Calculated properties

Task: estimate the r²SCAN result for a Zn atom (with a share of the trapped electrons; neighbours O at 2.00, 2.11 and 2.21 Å; nearest metal Zn at 2.50 Å; 1.53 Å from the defect) at an O vacancy (charge 0; the missing O was bonded to 1 Ga and 3 Zn; nearest metals Zn at 1.5 Å, Zn at 1.6 Å, Zn at 1.9 Å, Ga at 2.6 Å and Zn at 3.1 Å) in amorphous In-Ga-Zn oxide (In:Ga:Zn = 1:3:6) (remark: not checked against measurements; a learned potential made the glass; includes a lasting rearrangement of the glass; with the core hole its sign may differ).
Answer: initial-state Zn 1s binding-energy shift (relative to its element's mean in the defect-free film) 0.96 eV and initial-state Zn 1s binding-energy shift (relative to the same atom without the defect) 0.89 eV

Task: estimate the r²SCAN result for a Zn atom (bonded to 3 O and 1 H; to 4 O without the defect; 1.84 Å from the defect) at an O vacancy holding two H (charge 0; as two H on metals; the missing O was bonded to 2 In and 2 Zn; nearest metals Zn at 2.1 Å, Zn at 2.2 Å, In at 2.2 Å, In at 2.5 Å and Zn at 3.5 Å) in amorphous 1:1:2 indium-gallium-zinc oxide (remark: not checked against measurements; a learned potential made the glass; with the core hole its sign may differ).
Answer: initial-state Zn 1s binding-energy shift (relative to its element's mean in the defect-free film) 0.78 eV and initial-state Zn 1s binding-energy shift (relative to the same atom without the defect) 0.52 eV

Q: What does r²SCAN give for a Zn atom (bonded to 4 O; 2.80 Å from the defect) at interstitial H (charge +1; as a hydroxyl; nearest metals Ga at 2.4 Å, In at 2.4 Å, In at 2.7 Å, Zn at 2.8 Å and Zn at 3.0 Å) in amorphous 2:1:2 indium-gallium-zinc oxide (remark: not checked against measurements; a learned potential made the glass; without the cell's charged background, about 0.2 eV higher per unit of positive charge; with the core hole its sign may differ)?
A: The initial-state Zn 1s binding-energy shift (relative to its element's mean in the defect-free film) is 0.00 eV and the initial-state Zn 1s binding-energy shift (relative to the same atom without the defect) is 0.33 eV.

Task: estimate the r²SCAN result for a Zn atom (with a share of the trapped electrons; neighbours O at 1.88 Å; H at 1.64 Å; nearest metal In at 2.58 Å; 1.64 Å from the defect) at an O vacancy holding one H (charge -1; as H on metal; the missing O was bonded to 1 Ga and 2 Zn; nearest metals Zn at 1.8 Å, Zn at 2.5 Å, Ga at 2.7 Å, Zn at 3.4 Å and Ga at 3.8 Å) in a-InGaZnO4 at a low density of 5.53 g/cm³ (remark: not checked against measurements; a learned potential made the glass; metals trap two of the electrons, and in HSE06 such forms are almost never as stable as charge +1; without the cell's charged background, about 0.2 eV higher per unit of positive charge; with the core hole its sign may differ).
Answer: initial-state Zn 1s binding-energy shift (relative to its element's mean in the defect-free film) 1.43 eV and initial-state Zn 1s binding-energy shift (relative to the same atom without the defect) 1.36 eV